| Formula | Case | Functional | Remark | Areal net Bader charge density of the lower CuAl2 slab [e/nm²] | net Bader charge of the TiN normalised by interface area [e/nm²] | net Bader charge per unit area of the upper CuAl2 [e/nm²] |
|---|---|---|---|---|---|---|
| Al-terminated θ-CuAl2(110) / 7 atomic planes of N-terminated rock-salt TiN(111) / Al-terminated θ-CuAl2(110) junction | listed from the bottom up, matched at 7:19:7 surface cells, strained by up to 1.8%, each crystal's close-packed rows turned from the last one's by 10° then 10° | r²SCAN | an idealized interface; a layer is distorted or partly rebuilt; a lower structure may exist | 12.9 | -25.9 | 12.9 |